DFT results

wet-etch step in which aqueous OH⁻ breaks the Si-N bond of the SiBN cluster model Si(OH)<sub>3</sub>-NHBH<sub>2</sub>, 3 additional explicit water molecules, 1 M etchant, associative mechanism / r2SCAN-D4/SMD//B3LYP-D4 (remark: this method missed its lab check) / Gibbs energy of the reactant complex relative to the separated reactants (25 °C): -19.4 kJ/mol / Gibbs energy of the first transition state relative to the separated reactants (Si-O forms, 25 °C): 39.8 kJ/mol / Gibbs energy of the intermediate relative to the separated reactants (adduct, 25 °C): 12.9 kJ/mol / Gibbs energy of the second transition state relative to the separated reactants (Si-N breaks and H transfer, 25 °C): 53.9 kJ/mol / Gibbs energy of the product complex relative to the separated reactants (25 °C): -61.3 kJ/mol
the aqueous cleavage of the Ta-O bond of TaO(OH)2-OTaO(OH)2 (a cluster model of Ta2O5) by acid hydrolysis with H3O⁺, 4 further explicit waters, etchant at 1 mol/L, hydrolysis / ωB97M-V/SMD//B3LYP-D4 (remark: this method missed its lab check; includes the metal's uptake of water; the metal may hold too few waters; forms with a further bridge, which can be much lower, were left out) / Gibbs energy of the reactant complex relative to the separated reactants (25 °C): -88.8 kJ/mol / Gibbs energy of the transition state relative to the separated reactants (Ta-O breaks, 25 °C): -17.8 kJ/mol / Gibbs energy of the product complex relative to the separated reactants (25 °C): -39.3 kJ/mol